Calculated properties

A (01-12) slab of rhombohedral Bi2Sb2Te in R-3m was studied in r2SCAN+rVV10 (remark: perhaps lowered by a distortion), where its surface energy per unit area equals 0.4 J/m².

Within r2SCAN meta-GGA, ZrNbN in P4/nmm is found to have a formation energy of -1.3 eV/atom.

rhombohedral Re2MoB6 in R-3m was studied in r2SCAN meta-GGA, where its density equals 10.82 g/cm^3, its energy relative to competing phases equals 13 meV per atom, its cohesive energy equals 6.87 eV/atom and its density of states at the Fermi level equals 0.23 per eV per atom.

perovskite strontium hafnium sulfide was studied in r2SCAN+rVV10, where its volume per atom equals 23 Å³/atom.

Within r2SCAN meta-GGA, a (1 1 6) slab of tetragonal BeZn2S3 in P-4m2 is found to have a surface energy per unit area of 0.6 J/m².

Ga2SnV4O10F2 in Cm was studied in r2SCAN+U, where its volume per atom equals 13 Å³/atom.

Within perturbation theory (r2SCAN), Cu3TaTe4 in P-43m (temperature: 900, bands: hse06, carriers: electrons, doping: 19) is found to have an ion-clamped dielectric constant passed to AMSET of 8.4.

trigonal CrGaF6 in P312 was studied in r2SCAN+U, where its computed fundamental gap including spin–orbit effects equals 3.56 eV.

Within the Boltzmann equation for a metal (on r2SCAN's electron-phonon coupling, with PBEsol's spin-orbit correction), hexagonal Au2Ag3K in P6/mmm (spin-orbit: if heavy) is found to have an intrinsic (phonon-limited) resistivity ρe-ph at room temperature (r²SCAN plus SOC correction, if any) of 8.35 micro-ohm cm, a minimum over directions of the phonon-limited resistivity ρ at room temperature (r2SCAN, with SOC correction if any) of 4.55 micro-ohm cm, a resistivity along the most resistive direction divided by that along the least resistive (r²SCAN, any spin-orbit correction included) of 3.15, a r2SCAN electron mean free path at room temperature, including any spin-orbit correction of 19.7 nm, a τ_Drude(300 K) of 17.1 fs and a r2SCAN square-wire resistivity ρ (w = 8 nm, T = 300 K, any SOC correction included) of 13.9 micro-ohm cm.

Within r2SCAN meta-GGA, rhombohedral Al3BeAs3Te in R3m (temperature: 300) is found to have a lattice thermal conductivity κL in the c direction at room temperature from the phonon BTE with the r2SCAN functional of 40.17 W/m·K.

Within HSE06+D3, trigonal Ga4ZnSe5 in P-3m1 is found to have a computed minimum direct energy gap of 1.57 eV, a computed fundamental gap including spin–orbit effects of 1.55 eV, a density of 5.22 g/cm^3 and an energy relative to competing phases of 45 meV per atom.

A (1 0 0) slab of orthorhombic Ac3C4 in Cmmm was studied in r2SCAN meta-GGA, where its surface energy per unit area equals 0.9 J/m².

orthorhombic Pd3La2Si5 in Ibam was studied in r2SCAN, from the optical spectrum, where its plasma frequency ωp of the free electrons equals 3.33 eV.

Within r2SCAN+U, rhombohedral FeCsF6 in R-3 is found to have a volume per atom of 17 Å³/atom.

Within r2SCAN meta-GGA, MnIrSn in F-43m is found to have a largest site-resolved magnetic moment of 3.90 Bohr magnetons, a Js of 0.00 T, a Fermi-level spin polarization magnitude of 0.00 % and a lowest energy among non-FM spin configurations, referenced to FM of -175 meV per magnetic atom.

Within r2SCAN+rVV10, Li2BeSe2 in Ibam is found to have a B0 of 40 GPa.

Within TASK, orthorhombic Ga2AgAsS2 in Cmc2_1 is found to have a computed difference between the minimum direct gap and the fundamental gap with the TASK functional of 0.00 eV.

Within r2SCANh, rhombohedral Ti7ZrCd8O24 in R3 is found to have a formation energy of -2.6 eV/atom.

Within r2SCAN+rVV10, trigonal Mg3Se4 in P-3m1 is found to have a B0 of 61 GPa.

trigonal Y5C18P4 in P321 was studied in r2SCAN+rVV10, where its density equals 3.59 g/cm^3, its energy relative to competing phases equals 35 meV per atom, its cohesive energy equals 7.05 eV/atom and its density of states at the Fermi level equals 0.13 per eV per atom.

Within HSE06 hybrid DFT, NiGeS in Pca21 is found to have a computed minimum direct energy gap of 0.57 eV.

orthorhombic Ga2InN3 in Cmc2_1 (temperature: 300, mass of: In, mass: 69.7) was studied in Boltzmann equation in r2SCAN+rVV10, with In's mass set to 69.7, where its directionally averaged κL at room temperature from the r2SCAN phonon BTE with one element's mass altered equals 106.32 W/m·K, its largest principal value of the r2SCAN BTE lattice thermal conductivity tensor at room temperature with the mass of one element artificially altered equals 121.65 W/m·K, its smallest principal component of the lattice thermal conductivity tensor at room temperature from the Boltzmann transport equation with r²SCAN and a modified mass for one element equals 83.85 W/m·K, its ratio of maximum to minimum directional lattice thermal conductivity at room temperature from the Boltzmann transport equation with r2SCAN and an altered atomic mass for one element equals 1.45, its isotopically pure average lattice thermal conductivity at room temperature (r2SCAN, BTE, one element's mass changed) equals 117.81 W/m·K and its mean relative phonon linewidth at room temperature (BTE, r2SCAN, one element's mass changed) equals 0.24 %.

tetragonal Ru4Zr2ScEr in P4/mmm was studied in r2SCAN meta-GGA, where its B0 equals 170 GPa.

Within r2SCAN meta-GGA, a (1 1 2) slab of tetragonal TiHf3O8 in I-42m is found to have a surface energy per unit area of 1.5 J/m².

Sr3Pb2Ti6SnO18 in P3m1 was studied in r2SCAN meta-GGA, where its density equals 6.18 g/cm^3 and its cohesive energy equals 6.09 eV/atom.

tetragonal iron digermanide in I4/mcm (double counting: fixed, bands: r2scan, kelvin: 600) was studied in r2SCAN+DMFT at 600 K with a fixed double counting, paramagnetic, with an assumed rate for phonons, where its ρ_DMFT(600 K) equals 72 micro-ohm cm.

Within HSE06 hybrid DFT, rhombohedral Mg8Se2S13 in R3 is found to have a volume per atom of 20 Å³/atom.

Within r2SCAN+rVV10, orthorhombic TmCaNaS3 in Imm2 is found to have a volume per atom of 22 Å³/atom.

tetragonal Rh2Ru2SrB4 in P-4 was studied in r2SCANh, where its volume per atom equals 13 Å³/atom.

cubic Ga4K4Ge12Si7 in P-43n was studied in r2SCAN meta-GGA, where its volume per atom equals 22 Å³/atom.

monoclinic ZnCaAsP in C2/m was studied in r2SCAN meta-GGA, where its density equals 4.39 g/cm^3, its energy relative to competing phases equals 62 meV per atom, its cohesive energy equals 3.25 eV/atom and its density of states at the Fermi level equals 0.01 per eV per atom.

Within r2SCAN meta-GGA, rhombohedral Al3Ge2Sb2 in R3 is found to have a formation energy of -0.1 eV/atom.